Calculated properties

We ran r2SCAN on a neutral missing hafnium atom in ZrHf3Sc4N8 in R-3m (32-site supercell) and found that its density of states within about 0.4 eV of the Fermi level is 0.162 states/eV per atom.

When the (101) surface of RhCo2Ni2Al5 in P4/mmm (11.2 Å film) is calculated with PBEsol, the net moment is 0.09 μB per atom.

When neutral antisite zirconium on the calcium sublattice in Pd9ZrCa2 in P4/mmm (24-atom supercell, elemental reference states) is calculated with r2SCAN, the defect formation energy is -1.40 eV.

When a lacunar spinel GaV4S8(001) slab in F-43m (14.3 Å thin film) is calculated with WC, the density of states within about 0.2 eV of the Fermi level is 0.604 states/eV per atom.

When Fe substituting for As in Cu3AsS4 in P-43m (1 in 4) is calculated with LDA (remark: doubtful: the run may have ended in a false, metastable or unconverged electronic or spin state), the density of states within about 0.4 eV of the Fermi level is 0.494 states/eV per atom, the net spin moment of the cell is 0.000 μB and the largest spin moment on one atom is 0.000 μB.

We ran PBE0 on a zinc-for-sulfur substitution (site 2 of 3) in HfS3 in P21/m (1 in every 24 substituted) and found that its computed gap between filled and empty levels is 1.646 eV.

When Mo substituting for Zn in wurtzite ZnO in P63mc (1 in 18) is calculated with r2SCAN, the substitution energy is 3.27 eV.

When GaCu2AgS4 in Pmn21 is calculated with r2SCAN, the density of states within about 0.4 eV of the Fermi level is 0.649 states/eV per atom.

When Sn substituting for Bi (site 2 of 2) in SrBiO3 in C2/c (1 in 8) is calculated with r2SCAN, the lattice constant a is 10.44 Å, the lattice constant b is 6.016 Å, the lattice constant c is 10.32 Å, the mean distance from the doped site to its 6 nearest neighbours is 2.099 Å and the change in volume per atom is -1.782 %.

When Ca5SrSeTe5 in Cm is calculated with HSE06, the mean distance from Sr to its 6 nearest neighbours is 3.255 Å and the mean distance from Ca to its 6 nearest neighbours is 3.171 Å.

We ran r2SCAN on an indium-for-Cm substitution in CmO2 in Fm-3m (1 in every 8 substituted) and found that its substitution energy is 5.90 eV.

When RhZrMg2 in I4/mmm is calculated with HSE06, the computed band gap is 0.00 eV.

We ran r2SCAN on CuAuYSi2 in I-4m2 and found that its computed band gap is 0.00 eV.

We ran HSE06 on a (001)-cut slab of CuBa2P2O8 (≈13 Å thick, O → S substitution at the outermost O sites) and found that its net moment is 0.08 μB per atom.

When a neutral missing antimony atom in a sheet of SbAsO3 (30-atom supercell, elemental reference states) is calculated with LDA (remark: doubtful: it includes the strain energy of another functional's geometry), the defect formation energy is 4.36 eV.

We ran r2SCAN+SOC on the (100) surface of ZrNbGa in I4/mmm (3.8 Å film) and found that its density of states within about 0.2 eV of the Fermi level is 1.302 states/eV per atom.

When neutral antisite silver on the scandium sublattice (next to 7 Ag, 1 Cu and 6 Sc) in CuAg5Sc6 in Immm (24-site supercell) is calculated with r2SCAN, the density of states within about 0.4 eV of the Fermi level is 0.742 states/eV per atom.

We ran r2SCAN on the (010) surface of Sc5AsSe5 in C2/m (8.1 Å film) and found that its mean distance to the nearest neighbour is 2.636 Å, its distance between the film's outermost nuclei is 6.208 Å and its shortest distance between two atoms is 2.554 Å.

We ran PBEsol on BiAlSr2O6 in I4/m and found that its volume is 12.5 Å³ per atom.

We ran MVS on an atomically thin sheet of ThLi2Br6 in P-31m (2L) and found that its electron affinity is 3.35 eV.

We ran r2SCAN+SOC on a PdPtZrSc(110) slab in F-43m (7.0 Å thin film) (remark: doubtful: it includes the strain energy of another functional's geometry) and found that its surface energy is 1.31 J/m².

We ran r2SCAN on Sc6Y2SbAs7 in Imm2 and found that its energy of formation is -1.57 eV per atom.

When a neutral Al-on-Cu antisite (next to 4 Al, 2 Cu and 2 V) in VCu5Al2 in Pmmm (32-atom cell, from the pure elements) is calculated with r2SCAN, the defect formation energy is 0.21 eV.

We ran r2SCAN on GaYIn in P-62m and found that its density of states within about 0.4 eV of the Fermi level is 0.519 states/eV per atom.

When HfSn4S9Se in Cm is calculated with r2SCAN+D3(BJ)-ATM, the energy of formation is -0.80 eV per atom.

When RbTl2ClBr2 in Cm is calculated with MS1 (remark: doubtful: it includes the strain energy of another functional's geometry), the energy of formation is -1.28 eV per atom.

When NiCuPd4Co2Fe8 in I4/mmm is calculated with PBEsol, the density of states within about 0.4 eV of the Fermi level is 0.928 states/eV per atom, the spin polarisation near the Fermi level is -47.46 %, the largest spin moment on one atom is 2.704 μB and the energy of mixing from Fe4CoPd2Ni and Fe4CoPd2Cu in the P4/mmm structure is -0.874 meV/atom.

We ran SOGGA on a Mn2WTa3(110) slab in P4/mmm (8.7 Å thin film) (remark: doubtful: it includes the strain energy of another functional's geometry) and found that its surface energy is 3.25 J/m².

We ran r2SCAN on ordered In0.125Al0.875P in Cm and found that its lattice constant a is 6.764 Å, its lattice constant b is 3.905 Å and its lattice constant c is 25.64 Å.

We ran PBEsol on a neutral fluorine interstitial in ScYO3 in R-3 (40-site supercell) and found that its computed widest gap near the Fermi level is 3.505 eV and its computed gap between filled and empty levels is 0.727 eV. Experiment gives ScYO3 (phase not stated) a band gap of 5.8 eV (film, co-sputtered on Ge).

When Ni5ZrSc4 in P4/mmm is calculated with PBEsol, the energy of formation is -0.47 eV per atom.

We ran PBEsol on Mn2LaSiN in Cmcm (remark: not the ground state) and found that its density of states within about 0.2 eV of the Fermi level is 0.675 states/eV per atom, its spin polarisation near the Fermi level is -19.36 %, its shear modulus (Hill average) is 78.63 GPa, its Young's modulus (Hill average) is 202.4 GPa, its largest spin moment on one atom is 1.132 μB and its Poisson's ratio (Hill average) is 0.287.